First-principles data

the aqueous oxidation of the Si-H bond of Si(SiH3)(CH3)(OH)-H (a cluster model of silicon with carbon) by peracetic acid (1 M etchant plus 3 more explicit water molecules, one-step oxidation channel, not the lowest channel identified) was studied in r²SCAN-D4/SMD//B3LYP-D4 (remark: this method missed its lab check), where its overall free-energy barrier ΔG‡ (25 °C, largest climb from the reactants or any earlier minimum) equals 75.4 kJ mol⁻¹.

Interstitial Pt in α-Al2O3 (R-3c) (net spin 0 μB at charge 0 and 1 μB at charge -1, in a metastable form at charge 0) was studied in DD-r²SCAN + one-dimensional multiphonon theory with HSE06 coupling (remark: one charge is never the lowest (negative U); one vibration describes it poorly; from an extrapolated curve; near or past the s-wave limit, so it only shows fast capture; such values missed their lab check badly, and real capture can be far faster), where its σn(T = 300 K) for direct multiphonon capture of an electron at a defect of charge 0 equals 3e-13 cm².

Within LC-ωPBE-D3(BJ)/SMD//B3LYP-D4 with no outer waters, the aqueous conversion of [Ge(H2PO4)2(OH)3]⁻ (trigonal bipyramidal, singlet, ligand bound by 2 phosphoryl O, protonated at phosphoryl O ×4) to [Ge(HPO4)(H2PO4)(OH)2]⁻ (tetrahedral, singlet, ligand bound by 2 phosphoryl O, protonated at phosphoryl O ×3) (balanced by liquid water; ligand, in any protonation state: phosphate) (remark: not checked against measurements) is found to have a standard free energy change ΔG° at 25 °C of -15.7 kJ mol⁻¹.

Within r²SCAN with HSE06 band edges, Ag on Ba's site in rhombohedral BaTiO3 (R3m) (remark: this method missed its lab check) is found to have a q_max (stable charge states) of 1 e and a lowest charge state that is stable of -1 e.

Al on Si's site next to B on Si's site in 3C-SiC (F-43m) (3C polytype, charge -1, spin 1/2, about Cs symmetry, nucleus: Si with 4 C at 1.88 to 1.90 Å, 1.89 Å from the atom with the most spin, mean of 2 alike) was studied in DD-PBE0 on HSE06 geometries (remark: the isotropic part lacks core polarization), where its ²⁹Si Fermi contact term equals 18.8 MHz and its ²⁹Si anisotropic HFCC A_aniso (A∥ = A_iso + 2A_aniso) equals -0.72 MHz.

a regular Si–Si bond with a single additional N atom, near the SiO2/Si-strained Si0.5Ge0.5(001) interface (at a depth of 1.6 Å in the Si0.5Ge0.5 from interface 1) was studied in HISS (remark: one site in one model; the defect moves or rebonds away from this site; its rebonding leaves an atom further out short of a bond; the same calculation in HSE06 missed its lab check), where its Et − Ev (+1/-1), Si0.5Ge0.5 equals 0.71 eV.

Within rev-vdW-DF2, an ordered monolayer of the thiol C11H25NS (R-SH → RS* + ½ H2, R = 11-aminoundecyl) on bare Al(111) (4.15 molecules per nm², 2 per cell) (remark: this kind of calculation missed its lab check; such tilts were far too large) is found to have an average cant angle of the tails, measured from the surface normal of 43 deg.

Ir at the Al position in ordered AlSb0.125As0.875 (F-43m) (ordered-alloy host, Wyckoff position 16e, coordinated by 3 As and 1 Sb (mean bond length 2.49 Å)) was studied in DD-RSH-CAM, where its lowest charge state that is stable equals -1 e.

Within RPBE, Co-for-Al substitution at the Σ5 (310)[001] symmetric tilt grain boundary in RhAl of CsCl type (solute coverage of one atom per 0.84 nm²) (remark: not checked against measurements) is found to have a change in ideal work of separation per segregant atom, Rice-Wang thermodynamic model, segregant at its most favourable site on either fracture surface (negative if embrittling) of 0.40 eV.

Within CCSD(T)//ωB97X-D3(BJ), the gas-phase dissociation BMe3(thf) → BMe3 + THF (thf: tetrahydrofuran) (remark: not checked against measurements) is found to have a dissociation energy at 0 K of 0.35 eV.

interstitial chlorine in a stack of amorphous Al2O3 sandwiched between Ru(0001) electrodes (2.0 Å from the outermost electrode layer at interface 1, areal density 10.5×10¹³ cm⁻²) was studied in r2SCAN meta-GGA (remark: one site in one model; only its sign was checked against measurements), where its electron barrier shift (positive for an increase in effective work function) equals -0.01 eV.

gaseous ZrCl3(Me-amd) (name: trichloro(N,N'-dimethylacetamidinato)zirconium) was studied in G0W0@ωB97X-D3(BJ)//ωB97X-D3(BJ) (remark: not checked against measurements), where its IE of occupied level 25, numbered from the top with degenerate levels merged equals 37.9 eV.